First-principles data

r2SCAN+rVV10 run on Au₃AsSe₄(010) (space group #31) finished: IP = 5.34 eV